Computed values

[rev-vdW-DF2] the reaction HCHO* → HCO* + H* on Si-terminated NbSi2(10-12) (remark: this method missed its lab check; the surface itself rearranges): forward barrier E_a,fwd, referenced to the adsorbed reactant = 1.11 eV, energy of the activated complex relative to the reactant in the gas phase = -0.80 eV
[r2SCAN] amorphous In-Ga-Zn-O (In:Ga:Zn = 3:1:1), O atom (bonded to 2 In, 1 Ga and 1 Zn; to 2 In and 1 Zn without the defect; 1.64 Å from the defect) at an O vacancy holding one H (charge -1; as H on metal; the missing O was bonded to 2 In and 1 Zn; nearest metals Ga at 1.1 Å, Zn at 1.8 Å, Zn at 2.0 Å, In at 3.3 Å and Zn at 3.4 Å) (remark: such values missed their lab check; a learned potential made the glass; it may ionize in a larger cell; metals trap two of the electrons, and in HSE06 such forms are almost never as stable as charge +1): C_Q(¹⁷O) = -2.66 MHz, EFG tensor asymmetry = 0.46
[HSE06] Si2N2O in Cmc21, Mn migration by the interstitial mechanism, path: the lowest for long-range travel along one line, charge +2 (remark: the supercell may bias an open shell's anisotropy; not checked against measurements): strain derivative of the migration barrier for biaxial strain in the (001) plane (tensile positive) = -110 meV/%, slope of the hopping barrier versus tensile strain for uniaxial loading along [100] = 29 meV/%
[HSE06] periclase (MgO), complex formed by a Mg vacancy defect and a Na substitutional on Mg (Vac(Mg)–Na(Mg)), in its lowest form at each charge (remark: the supercell may bias an open shell's anisotropy; not checked against measurements): change in defect formation energy at -1.5% volumetric strain under hydrostatic deformation, charge state -1, Fermi level at the VBM = 122 meV, change in defect formation energy at +1.5% volumetric strain under hydrostatic deformation, charge state -1, Fermi level at the VBM = -129 meV, formation energy shift for q = -1 at E_F = E_V under -2% in-plane biaxial strain on (001), energetically preferred orientation = 131 meV, formation energy shift for q = -1 at E_F = E_V under +2% in-plane biaxial strain on (001), energetically preferred orientation = -288 meV, strain-induced shift in formation energy for the lowest-energy defect orientation, uniaxial stress along [110], -1% strain, q = -1, E_F = E_VBM = -8 meV, strain-induced shift in formation energy for the lowest-energy defect orientation, uniaxial stress along [110], +1% strain, q = -1, E_F = E_VBM = -117 meV
[RPBE] diamond-cubic Ge in Fd-3m, no. 227, complex formed by Si on a lattice site and N on a lattice site (Si(Ge)–N(Ge)), at the measured lattice, charge +1, C3v symmetry, local vibrational mode: the 3rd highest of 4, shared by the defect's N and Si, 2-fold degenerate: harmonic vibrational frequency (64-site supercell, single k-point) = 322 cm-1
[LAK + Boltzmann transport with a constant mean free path] Ga₃Rh in Cmcm, no. 63, r2SCAN structure, axes a < c < b (remark: the same calculation in r2SCAN missed its lab check): 295 K ordinary Hall coeff. (low field, B along a, − for electrons, + for holes) = 3.20 ×10⁻¹⁰ m³/C, ordinary low-field Hall coefficient R_H for B ∥ b at 295 K (negative for electrons) = 1.66 ×10⁻¹⁰ m³/C, ordinary part of the weak-field Hall coefficient at 295 K for H//c (R_H < 0 if electron-like) = 0.879 ×10⁻¹⁰ m³/C, orientationally averaged weak-field ordinary Hall coefficient at 295 K = 1.91 ×10⁻¹⁰ m³/C
[HSE06+rVV10 on r2SCAN+rVV10 geometries] one Sn atom on free-standing graphene with a divacancy (remark: the same calculation in r2SCAN+rVV10 missed its lab check): binding energy at the most stable site, relative to the free atom (positive = bound) = 4.25 eV, relative energy of the deepest site (zero: adatom on pristine sheet) = -3.79 eV
[scalar-relativistic r2SCAN] an isolated pair of neutral Ca and Re atoms, lowest electronic state found, positive if the Re end is positive: dipole moment with the atoms 2.2 Å apart = -5.49 D, dipole moment with the atoms 2.4 Å apart = -5.66 D
[r2SCAN+rVV10] zero-bias junction of w-Al₀.₆₇Sc₀.₃₃N(0001) with Al-terminated IrAl(001) on both sides, 8 cation planes thick, ordered alloy with zigzag chains of the rarer cation, CsCl-type IrAl strained to fit the film, abrupt single-domain model, planes counted from the interface that the polarization points away from (remark: not checked against measurements; the electrode is strained by up to 5.7%): mean cation Bader charge q_Bader in cation plane 7 = 2.22 e, mean cation Bader charge q_Bader in cation plane 8 = 2.02 e
[PBEsol] cubic AsB in F-43m, no. 216: a-axis length = 4.778 Å [measured: a = 4.777 Å (cubic, 298 K)]
[RPBE//rev-vdW-DF2] elementary step SiCl₂I₂* → SiCl₂I* + I* on the Ru/Si-terminated (110) surface of RuSi in the CsCl structure type (remark: it probably has a faster way to split; the reactant is unbound in this method, so this means little): forward barrier E_a,fwd, referenced to the adsorbed reactant = 0.18 eV
[PBE0-D3(BJ)//ωB97X-D3(BJ)] gas-phase dissociative electron attachment e⁻ + HfI(NMe2)2 → HfI(NMe2) + NMe2⁻ (remark: not checked against measurements): thermodynamic threshold energy at 0 K = 3.58 eV
[r2SCAN with HSE06 band edges] zinc-blende AlAs, Co substitutional on Al (Co(Al)), with the pure elements as reservoirs (remark: not checked against measurements): energy of defect formation with the Fermi level at the gap centre = 1.97 eV, lowest-formation-energy charge state at midgap = -1 e
[detailed balance with unit sticking on r2SCAN+rVV10//rev-vdW-DF2] SiF₄ surface species on a Mo₃Si(110) slab with silicon termination (remark: the same calculation in rev-vdW-DF2 missed its lab check on binding energies): log10 of the desorption rate constant in s⁻¹ at 200 °C = 12.4, log10 of the desorption rate constant in s⁻¹ at 300 °C = 12.7, log10 of the desorption rate constant in s⁻¹ at 400 °C = 12.9
[r2SCAN on HSE06 geometries] GaInO₄Zn in P2/m, no. 10, Pt substitutional on Ga (Pt(Ga)), Ga and Zn ordered in rows, charge +2, spin 1/2, about C1 symmetry, nucleus: Ga with 5 O at 1.85 to 2.17 Å, 3.42 Å from the atom with the most spin (remark: the isotropic part lacks core polarization; in a test radical the isotropic part was over 25% off the all-electron value): ⁶⁹Ga isotropic hyperfine coupling = 25.0 MHz, anisotropic part (A∥ − a_iso)/2 of the ⁶⁹Ga hyperfine interaction = 5.76 MHz
[PBEsol ΔSCF on r2SCAN+rVV10 geometries] bare α-Al2O3(0001), surface Al atom (bonded to 3 O, and to O of the adsorbate; 0.3 Å above the adsorbate-free surface's top heavy atom) beside intact adsorbed EtOH, coverage 0.73 per nm² (remark: its calibration, in a metal, may not carry over): Al 2p3/2 XPS binding energy referred to the vacuum level of the surface before adsorption and calibrated to a single measured peak = 78.50 eV